Computed values

| compound | symmetry | case | method | remark | electron effective mass [m_e] |
|---|---|---|---|---|---|
| Ga1 In1 S1 Se1 | P3m1 | - | r²SCAN+D3(BJ)-ATM | - | 0.18 |
| Hf2 Ni1 Pt1 Si2 | R3m | - | HISS | doubtful | 0.92 |
| AuGaBrI3 | P1 | - | HSE06+D3(BJ) | - | 0.41 |
| Cs3RbSr4Sb4 | I4mm | - | DFT-HSE06 | - | 0.23 |
| Ga2 S3 | Cmc2_1 | - | rVV10 | - | 0.17 |
| Ga1 Hg1 I1 Te1 | P3m1 | two-dimensional (2D) nanosheet, 2 layers | r²SCAN+D3(BJ) | doubtful | 0.34 |
| C2 Mg1 N4 Zn1 | P2/m | - | vdW-DF2 | - | 0.53 |
| Ga2 In1 Te3 | Cm | - | r²SCAN+rVV10 | - | 0.21 |
| Bi1 Br1 Se1 | P3m1 | two-dimensional (2D) nanosheet, 1 layer | HLE17 | - | 0.30 |
| Hf3S2Se2Te2 | C2 | sheet, 2 layers | r²SCAN+D3(BJ) | - | 0.38 |
| Ge1 S3 Sn1 Te1 | P1 | - | DFT-PBEsol | - | 0.54 |
| Pt2 S1 Se2 Te1 | P2_1 | two-dimensional (2D) nanosheet, 1 layer | DFT-HSE06 | doubtful | 0.62 |
| SrMgZn2F8 | Cmmm | - | DFT-PBEsol | - | 0.51 |
| Ga1 Li1 S2 | I-42d | - | SCAN+rVV10 | - | 0.37 |
| S4 Sn1 Zr1 | C2/c | two-dimensional (2D) nanosheet, 2 layers | rev-vdW-DF2 | - | 0.54 |
| La4 O10 Pb1 Sn1 | P2/m | - | r²SCAN+D3(BJ) | - | 0.47 |